Calculated properties

| Crystal | Symmetry | System | Theory | Remark | CBM depth below vacuum [eV] |
|---|---|---|---|---|---|
| In<sub>2</sub>Ga<sub>2</sub>Se<sub>5</sub>Te | No. 8 | 2D slab, 2 layers thick | BEEF-vdW | doubtful | 5.9 |